Calculated properties

Compound; Symmetry; Case; Method; Mean distance between the dopant and its 12 nearest neighbours [angstrom]; Change in cell volume per atom [%]
SnTi3; Pm-3m; substitutional arsenic on the titanium site, substituted fraction x = 1/24; r2SCAN; 2.902; -0.430